7 at.% F-doped silica glass (SiOF) modeled as Si$_{36}$F$_{8}$O$_{68}$, reaction Si-F + HF → Si-F + HF of one molecule with one Si-F bond, at one 1.58 Å bond picked as typical, with the attacked Si bonded to F at 1.58, O at 1.60, O at 1.60 and O at 1.61 Å, and the leaving F to 1 Si
functional: rev-vdW-DF2 on r2SCAN+rVV10 geometries
remark: not checked against measurements; the glass is a bond-switching model
reactant complex energy with respect to the isolated molecule and the empty glass: -0.29 eV

OSG (SiCOH) with two methyl groups per three Si atoms (modeled as Si$_{27}$C$_{18}$O$_{45}$H$_{54}$), reaction Si-CH3 + HCl → Si-Cl + CH4 of one molecule with one Si-CH3 bond, at one 1.85 Å bond picked as typical, with the attacked Si bonded to 3 O and 1 C, and the leaving C to 3 H and 1 Si at angles of 108°, 112° and 113° to the bond
functional: r2SCAN+rVV10
remark: not checked against measurements; the glass is a bond-switching model
reactant complex energy with respect to the isolated molecule and the empty glass: -0.40 eV

SiO$_{2}$ in non-crystalline form, reaction Si-O + NH3 → Si-NH2 + H-O of one molecule with one Si-O bond, at one 1.63 Å bond picked for a low transition state, with the attacked Si bonded to 4 O, and the leaving O to 2 Si at an angle of 143° to the bond
functional: rev-vdW-DF2 on r2SCAN+rVV10 geometries
remark: not checked against measurements; a learned potential made the glass; other bonds change too
reactant complex energy with respect to the isolated molecule and the empty glass: -0.60 eV

amorphous Si-O-C network in which 9% of the atoms are C and none are H (model stoichiometry Si$_{42}$C$_{10}$O$_{64}$), reaction Si-C + H2 → Si-H + H-C of one molecule with one Si-C bond, at one 1.98 Å bond picked for a low transition state and for a low product, with the attacked Si bonded to 3 O and 1 C, and the leaving C to 4 Si at angles of 108°, 108° and 120° to the bond
functional: r2SCAN+rVV10
remark: not checked against measurements; the glass is a bond-switching model
reactant complex energy with respect to the isolated molecule and the empty glass: -0.13 eV

Si$_{46}$N$_{32}$C$_{26}$H$_{28}$ model of a-SiCN:H at 21 at% H, reaction Si-C + NH3 → Si-NH2 + H-C of one molecule with one Si-C bond, at one 1.88 Å bond picked as typical, with the attacked Si bonded to 2 N and 2 C, and the leaving C to 1 H and 3 Si at angles of 109°, 114° and 116° to the bond
functional: rev-vdW-DF2 on r2SCAN+rVV10 geometries
remark: not checked against measurements; the glass is a bond-switching model; this glass's gap and easiest reactions may be those of defects
reactant complex energy with respect to the isolated molecule and the empty glass: -0.61 eV

hydrogenated amorphous Si network (H$_{12}$Si$_{108}$) in which 10% of the atoms are H, reaction Si-H + H2O → Si-OH + H2 of one molecule with one Si-H bond, at one 1.49 Å bond picked as typical, with the attacked Si bonded to H at 1.49, H at 1.49, Si at 2.30 and Si at 2.30 Å, and the leaving H to 1 Si
functional: r2SCAN+rVV10
remark: not checked against measurements; a learned potential made the glass; some cells of the glass have a lower form
reactant complex energy with respect to the isolated molecule and the empty glass: 0.43 eV

amorphous SiN:H network in which H makes up 20% of the atoms (Si$_{44}$N$_{62}$H$_{26}$ cell), reaction Si-N + HF → Si-F + H-N of one molecule with one Si-N bond, at one 1.76 Å bond picked as typical, with the attacked Si bonded to 4 N, and the leaving N to 3 Si at angles of 120° and 122° to the bond
functional: r2SCAN+rVV10
remark: not checked against measurements; the glass is a bond-switching model
reactant complex energy with respect to the isolated molecule and the empty glass: -0.41 eV

Si$_{36}$N$_{22}$C$_{28}$H$_{54}$ model of a-SiCN:H at 39 at% H, reaction Si-H + HCl → Si-Cl + H2 of one molecule with one Si-H bond, at one 1.49 Å bond picked for a low transition state, with the attacked Si bonded to 1 H, 1 N and 2 C, and the leaving H to 1 Si
functional: PBE0-D3(BJ) on r2SCAN+rVV10 geometries
remark: not checked against measurements; the glass is a bond-switching model
reactant complex energy with respect to the isolated molecule and the empty glass: -0.39 eV

amorphous AlN, reaction Al-N + NH3 → Al-NH2 + H-N of one molecule with one Al-N bond, at one 1.84 Å bond picked as typical, with the attacked Al bonded to 4 N, and the leaving N to 4 Al at angles of 85°, 126° and 129° to the bond
functional: rev-vdW-DF2 on r2SCAN+rVV10 geometries
remark: not checked against measurements; a learned potential made the glass; other bonds change too; the search is unsure in glasses with a metal; includes a lasting rearrangement of the glass
reactant complex energy with respect to the isolated molecule and the empty glass: 2.48 eV

carbon-doped oxide (SiCOH) with one CH3 for every three Si (amorphous Si$_{30}$C$_{10}$O$_{55}$H$_{30}$ model), reaction Si-CH3 + HF → Si-F + CH4 of one molecule with one Si-CH3 bond, at one 1.84 Å bond picked for a low transition state, with the attacked Si bonded to 3 O and 1 C, and the leaving C to 3 H and 1 Si at angles of 110°, 111° and 112° to the bond
functional: r2SCAN+rVV10
remark: not checked against measurements; the glass is a bond-switching model
reactant complex energy with respect to the isolated molecule and the empty glass: -0.42 eV

SiOCN (amorphous, 11 at% H, model formula Si$_{40}$O$_{40}$N$_{18}$C$_{10}$H$_{14}$), reaction Si-N + H2O → Si-OH + H-N of one molecule with one Si-N bond, at one 1.76 Å bond picked as typical, with the attacked Si bonded to 2 O and 2 N, and the leaving N to 3 Si at angles of 119° and 124° to the bond
functional: r2SCAN+rVV10
remark: not checked against measurements; the glass is a bond-switching model; includes a lasting rearrangement of the glass
reactant complex energy with respect to the isolated molecule and the empty glass: -0.64 eV

HfO$_{2}$ in non-crystalline form, reaction Hf-O + H2 → Hf-H + H-O of one molecule with one Hf-O bond, at one 2.2 Å bond picked as typical, with the attacked Hf bonded to 8 O, and the leaving O to 3 Hf at angles of 103° and 144° to the bond
functional: r2SCAN+rVV10
remark: not checked against measurements; a learned potential made the glass; the search is unsure in glasses with a metal
reactant complex energy with respect to the isolated molecule and the empty glass: 0.36 eV

hydrogenated amorphous silicon carbide (SiC:H) with 42% H (modelled as Si40C44H60), reaction Si-CH3 + HF → Si-F + CH4 of one molecule with one Si-CH3 bond, at one 1.88 Å bond picked as typical, with the attacked Si bonded to 4 C, and the leaving C to 3 H and 1 Si at angles of 106°, 108° and 120° to the bond
functional: r2SCAN+rVV10
remark: not checked against measurements; the glass is a bond-switching model
reactant complex energy with respect to the isolated molecule and the empty glass: -0.37 eV

organosilicate glass (SiCOH) with 25% of its bridges as Si-CH$_{2}$-Si (Si$_{32}$C$_{16}$O$_{48}$H$_{32}$ model), reaction Si-C + H2 → Si-H + H-C of one molecule with one Si-C bond, at one 1.87 Å bond picked as typical, with the attacked Si bonded to 1 O and 3 C, and the leaving C to 2 H and 2 Si at angles of 109°, 110° and 116° to the bond
functional: r2SCAN on r2SCAN+rVV10 geometries
remark: not checked against measurements; the glass is a bond-switching model
reactant complex energy with respect to the isolated molecule and the empty glass: 0.00 eV

SiBCN (amorphous, 8 at% H, model formula Si$_{28}$B$_{24}$N$_{54}$C$_{8}$H$_{10}$), reaction Si-C + NH3 → Si-NH2 + H-C of one molecule with one Si-C bond, at one 1.93 Å bond picked for a low transition state, with the attacked Si bonded to 3 N and 1 C, and the leaving C to 2 B and 2 Si at angles of 95°, 112° and 129° to the bond
functional: r2SCAN+rVV10
remark: not checked against measurements; the glass is a bond-switching model; this glass's gap and easiest reactions may be those of defects
reactant complex energy with respect to the isolated molecule and the empty glass: -0.83 eV

amorphous Si$_{36}$O$_{75}$H$_{6}$ cell representing SiO$_{2}$ with one OH per six silicon atoms, reaction Si-O + NH3 → Si-NH2 + H-O of one molecule with one Si-O bond, at one 1.63 Å bond picked for a low transition state, with the attacked Si bonded to 4 O, and the leaving O to 2 Si at an angle of 138° to the bond
functional: PBE0-D3(BJ) on r2SCAN+rVV10 geometries
remark: not checked against measurements; the glass is a bond-switching model
reactant complex energy with respect to the isolated molecule and the empty glass: -0.54 eV